Computed values

We ran r²SCAN on interstitial lithium diffusion in Ti<sub>5</sub>Si<sub>3</sub> (P6<sub>3</sub>/mcm, No. 193) and found that its transition-state lithium magnetic moment is 0.0 μ_B, its transition-state relaxation volume is 10.8 Å³ and its minimum Li-Ti distance at the transition state is 2.19 Å.